First-principles data

Sr-Zn compound Sr4Zn [Pm-3m, No. 221]; WC; polycrystalline shear modulus in the Voigt-Reuss-Hill approximation: 5.51 GPa; elastic stiffness c44: 6.01 GPa; shear sound speed (polycrystalline): 1.309 km/s
Al5AsGaP5 [Cm, No. 8]; GFN1-xTB (tight binding); polycrystalline shear modulus in the Voigt-Reuss-Hill approximation: 36.26 GPa; E_Hill: 92.56 GPa; Poisson's ratio (Voigt–Reuss–Hill average): 0.276; Vickers hardness H_V from an empirical formula: 5.475 GPa; longitudinal sound velocity v_l (polycrystalline): 6.494 km/s; shear sound speed (polycrystalline): 3.610 km/s